* non-crystalline In-Zn oxide of metal composition In:Zn = 1:2, O atom (bonded to 4 In; 3.65 Å from the defect) at interstitial H (charge -1; as H on metal; nearest metals Zn at 1.6 Å, In at 1.9 Å, Zn at 2.1 Å, Zn at 2.6 Å and Zn at 3.2 Å): HSE06 on r²SCAN geometries (remark: such values missed their lab check; a learned potential made the glass; usually not the lowest form at this charge; the sign means little, as η is near 1) quadrupole coupling C_Q of ¹⁷O 0.85 MHz
* MoP (P-6m2), free-standing 1.18 nm diameter [0001] nanowire, 24 atoms per repeat, as Mo12P12, 300 K, current along the wire: RPBE on rescaled r²SCAN geometries (remark: not checked against measurements; functionals differ widely on its moments) ballistic conductance (Fermi level shifted by -0.2 eV) 10.7 G₀, ballistic conductance (Fermi level shifted by +0.1 eV) 9.17 G₀, ballistic conductance (Fermi level shifted by +0.2 eV) 9.83 G₀
* α-cristobalite SiO2(101) with 4.9 single silanols per nm², reaction O-Al(iBu)2* → O-AlH(iBu)* + Me2C=CH2 (β-hydride elimination; following O-H* + Al(iBu)3 → O-Al(iBu)2* + isobutane; the grafted Al is bonded to one O and one OH of the surface), 1.63 nm² cell: transition-state theory on HSE06-D3(BJ)//r²SCAN+rVV10 (remark: not checked against measurements; a higher saddle may lie on the way; the products lie above the transition state) log10 of the rate constant of crossing the barrier in s⁻¹ (100 °C) -9.1, log10 of the rate constant of crossing the barrier in s⁻¹ (200 °C) -4.3, log10 of the rate constant of crossing the barrier in s⁻¹ (300 °C) -1.2, log10 of the rate constant of crossing the barrier in s⁻¹ (400 °C) 1.1
* β-Ga2O3, N_O-V_O associate, on the O site with 3 Ga neighbours at a mean 1.91 Å and the O site with 4 Ga neighbours at a mean 2.01 Å, net spin 1 μB at charge 0 and 0 μB at charge -1, in a metastable form at charge -1: r²SCAN + one-dimensional multiphonon theory with HSE06 coupling (remark: one charge is never the lowest (negative U); such values missed their lab check badly, and real capture can be far faster) direct multiphonon capture cross-section at 300 K (electron capture at charge 0) 5e-14 cm²
* HfO2-on-GaN heterostructure with (0001) substrate orientation, Ga atom (bonded to 3 N at 1.99 to 2.00 Å; 0.0 Å from the defect's centre; 0.7 Å into the GaN from the interface at the Ga face (0001) of GaN) at a Ga dangling bond (backed by three N) (charge 0; spin moment 1 μB; 0.7 Å into the GaN from the interface at the Ga face (0001) of GaN) in a stack: HSE06 ΔSCF (remark: atoms' shifts narrowly missed their lab check; one small model of the interface; the mean of any spin-split line) core-level Ga 2p binding-energy shift (relative to the mean line inside the GaN without the defect) -0.19 eV
* non-crystalline In-Ga oxide of metal composition In:Ga = 1:1, O atom (bonded to 2 In and 1 Ga; 2.62 Å from the defect) at interstitial H (charge -1; as H on metal; nearest metals In at 1.8 Å, In at 2.0 Å, Ga at 3.1 Å, Ga at 3.5 Å and Ga at 3.7 Å): r2SCAN (remark: such values missed their lab check; a learned potential made the glass; usually not the lowest form at this charge) quadrupole coupling C_Q of ¹⁷O 4.48 MHz, field-gradient asymmetry η 0.28
* 4H-SiC (P63mc), vanadium (V, which isn't a vacancy) on Si's site, 4H polytype, charge -1, spin 1, on the quasi-cubic site of Si, about C3v symmetry, nucleus: Si with 4 C at 1.84 to 1.90 Å, 3.09 Å from the atom with the most spin, mean of 6 alike: PBEsol on HSE06 geometries net spin on the atom (in its Voronoi cell) 0.014 electrons
* hydroxylated w-ZnO(0001) with a bridging OH coverage of 5.6 nm⁻², surface Zn atom (bonded to 3 O, and to O of the adsorbate; 1.2 Å below the adsorbate-free surface's top heavy atom) beside the adsorbed product of the step O-Sn(OMe)3* + H2O → O-Sn(OH)(OMe)2* + MeOH (earlier: Sn(OMe)4 monomer binds at O-H and loses OMe as MeOH), coverage 0.92 per nm²: r²SCAN ΔSCF on r²SCAN+rVV10 geometries (remark: its lab check passed, but had no case like this; the slab has an unscreened polarization field; the slab's own field lowers the top's lines by roughly 0.2 eV against the substrate's; its calibration, in a metal, may not carry over; the product may have lower forms) core-level Zn 2p3/2 binding energy (from the vacuum level of the adsorbate-free surface, calibrated to one measured line) 1024.38 eV
* gas-phase dissociative electron attachment e⁻ + GeMe3(OMe) → GeMe2(OMe)⁻ + CH3: CCSD(T)//ωB97X-D3(BJ) (remark: not checked against measurements) thermochemical threshold energy at 0 K 1.89 eV
* 2×1-reconstructed (100) face of germanium with one hydrogen atom chemisorbed on every dimer atom, band of the symmetric C-H stretch of CH3 bonded to Si (3 modes per cell) at the reacting site after the step Ge-H* + SiMe3(NMe2) → Ge-SiMe3* + HNMe2, 1.3 nm² cell: rev-vdW-DF2 (remark: not checked against measurements; the product may have lower forms) infrared intensity (per cell, field normal to the surface) 7.2 km/mol
* [Mn(C2H7NO)(H2O)4]2+ = [Mn(C2H7NO)(OH)(H2O)3]+ + H+ (aqueous), ligand, in any protonation state: ethanolamine: ωB97M-V/C-PCM//B3LYP-D4 with no outer waters and a literature proton hydration energy (remark: the same calculation in ωB97M-V/SMD missed its lab check) pKa at 25 °C 9.1
* single Zn adatom on Si(100)-(2×1):H (1 H per Si dimer atom), unreacted with the surface: HSE06+D3(BJ)//r²SCAN+rVV10 (remark: the same calculation in r2SCAN+rVV10 missed its lab check) binding energy against the free atom (positive if bound) 0.44 eV
* transition state 2 of the SiF3-NHSi(NH2)3 + HF2⁻ reaction in water (Si-N cleavage, silicon nitride cluster model), 3 further explicit waters, etchant at 1 mol/L, associative path; at this point: Si-F forms: ωB97M-V/SMD//B3LYP-D4 Si-N Wiberg bond order (bond to the leaving group) 0.70, intrinsic atomic orbital charge on the central Si 1.97 e, intrinsic atomic orbital charge on the leaving N -1.19 e, Si-F Wiberg bond order (forming bond) 0.12
* clean Ni(111), ordered monolayer of the thiol C11H22S (R-SH → RS* + ½ H2, R = undec-10-enyl), 3.85 molecules per nm², 1 per cell: r²SCAN+rVV10 on rev-vdW-DF2 geometries (remark: not checked against measurements) reaction energy per molecule (from the uncoated surface and the gas, negative if favourable) -2.67 eV, work function of the uncoated surface 5.00 eV
* hexagonal La2O3 (P-3m1), Hf on La's site next to interstitial O, charge -1, atom: O with 1 Hf at 2.03 Å and 3 La at 2.49 to 2.58 Å, 2.0 Å from the defect: r²SCAN ΔSCF (remark: such values missed their lab check) core-level O 1s binding-energy shift (relative to the same site in the perfect crystal) 0.41 eV, core-level O 1s binding-energy shift (relative to the mean over O's sites in the perfect crystal) 0.54 eV, initial-state part of the O 1s shift (relative to the same site in the perfect crystal) 0.30 eV, final-state (screening) part of the O 1s shift (relative to the same site in the perfect crystal) 0.11 eV
* c-BN, Mg_B-H_i associate, charge +1, spin 1/2, about Cs symmetry, nucleus: B with 4 N at 1.52 to 1.57 Å, 1.52 Å from the atom with the most spin: r²SCAN on HSE06 geometries (remark: probably depends on the cell's size; in a test radical the isotropic part was over 25% off the all-electron value) isotropic ¹¹B hyperfine coupling a -12.4 MHz, axial ¹¹B hyperfine coupling b (A∥ = a + 2b) -0.79 MHz
* zinc-blende Si0.5Ge0.5, B_Ge-O_i associate, an ordered alloy, charge -1, Cs symmetry, local vibrational mode: the 7th highest of 11, mostly of atoms other than the defect's O and B: r2SCAN share of the mode's kinetic energy (on a Si 1.59 Å from the defect's O) 0.46, share of the mode's kinetic energy (on a nearby Si, the higher in share of 2 such) 0.09, share of the mode's kinetic energy (on a nearby Ge, the higher in share of 2 such) 0.06, share of the mode's kinetic energy (on a nearby Si, the lower in share of 2 such) 0.03, share of the mode's kinetic energy (on a nearby Ge, the lower in share of 2 such) 0.03
* interstitial H near the interface of amorphous HfO2 on amorphous In2O3, 0.6 Å into the amorphous In2O3 from interface 1, bonded to 1 O at charge +1, bonded to 2 Hf + 1 In at charge -1: TASK (remark: one site in one model; shallow levels aren't counted; its depth differs with its charge) stable charge across the gap of amorphous In2O3 1 e
* hydroxylated monoclinic ZrO2(001), with 7.5 bridging OH per nm², etch step *Zr + *OH + HCl(g) + H2O(g) → *Zr-Cl + H2O(g) + H2O(g) (HCl turning OH into H2O, with H2O as the proton's relay), 1.07 nm² cell: RPBE//r²SCAN+rVV10 (remark: not checked against measurements; a better way to the gas may need less; no saddle was found) overall barrier (largest rise from any state to a later one, desorption included) 0.65 eV
* reaction Mo(N(CH3)2)4* → Mo(CH3NCH2)(N(CH3)2)3* + H* on Si-terminated tetragonal MoSi2(112): harmonic transition-state theory on optB88-vdW//rev-vdW-DF2 (remark: the same calculation in rev-vdW-DF2 missed its lab check on barriers) log10 of the forward rate constant in s⁻¹ (200 °C) 1.7, log10 of the forward rate constant in s⁻¹ (300 °C) 3.7, log10 of the forward rate constant in s⁻¹ (400 °C) 5.1, log10 of the backward rate constant in s⁻¹ (300 °C, per site at unit coverages) -0.9, log10 of the reaction probability per collision from the gas (300 °C) 0.0
* InSb (F-43m) with N on 1.56% of the Sb sites (2.3×10²⁰ cm⁻³), periodic array of neutral dopants, at the undoped r2SCAN+rVV10 lattice, no spin-orbit coupling: TASK on r²SCAN geometries (remark: the same calculation in HSE06 missed its lab check) calculated change in the band gap on doping (between the host-like band edges) -0.403 eV
* amorphous In-Ga-O (In:Ga = 1:2) containing one interstitial N2 molecule, mean over sites beside voids: DD-PBE0 + transition-state theory with r²SCAN prefactors (remark: a learned potential made the glass; not checked against measurements; a lower hop is often missed; one hop doesn't show how mobile it is) log10 of the lowest-barrier hop's rate per second (charge 0, N2 moves to another place, at 100 °C) -10.5, log10 of the lowest-barrier hop's rate per second (charge 0, N2 moves to another place, at 250 °C) -3.8, log10 of the lowest-barrier hop's rate per second (charge 0, N2 moves to another place, at 400 °C) -0.1
* SiH2(CH3)2 adsorbed on the W(110) surface: rev-vdW-DF2 shortest bond from adsorbate Si to surface W 2.60 Å, shortest bond from adsorbate H to surface W 1.81 Å, longest C-Si bond length within the adsorbate 1.91 Å, Si-H bond length within the adsorbate 1.75 Å
* non-crystalline Ga-Zn oxide of metal composition Ga:Zn = 2:1, O atom (bonded to 2 Ga and 1 Zn; 2.86 Å from the defect) at an O vacancy (charge +2; the missing O was bonded to 2 Ga and 1 Zn; nearest metals Zn at 2.2 Å, Ga at 2.9 Å, Ga at 3.4 Å, Ga at 3.4 Å and Zn at 3.4 Å): r2SCAN (remark: such values missed their lab check; a learned potential made the glass; includes a lasting rearrangement of the glass; the sign means little, as η is near 1) quadrupole coupling C_Q of ¹⁷O 3.82 MHz, field-gradient asymmetry η 0.92